Gd5Si3 in P63/mcm was studied in optB86b-vdW, where its spin moment of Gd equals 7.11 μB.
GdAg₂ in I4/mmm was studied in optB88-vdW, where its spin moment of Gd equals 6.97 μB.
GdSi (gadolinium monosilicide) in Pnma was studied in GGA-PBEsol, where its spin moment of Gd equals 7.03 μB.
CsGdZnTe3 in Cmcm was studied in r²SCAN, where its spin moment of Gd equals 7.03 μB.